With r2SCAN+rVV10, we obtain for NiNb4Te4 in Pbam a lowest Drude plasma frequency in any crystal direction of 0.56 eV, a ħω_p (max) of 3.00 eV, an rms Fermi velocity of 2.36 10⁵ m/s, a resistivity–mean free path product of 39.9 10⁻¹⁶ Ω m², a ρ0λ along the optimal transport axis of 14.8 10⁻¹⁶ Ω m² and a resistivity–mean free path product along the least favorable axis of 299.1 10⁻¹⁶ Ω m².
Calculations on monoclinic Mn3Al4Si2C2 in C2/c, No. 15 with r2SCAN yield a density ρ of 4.24 g cm⁻³, an E_coh of 4.54 eV/atom and an electronic DOS g(EF) of 0.231 per eV per atom.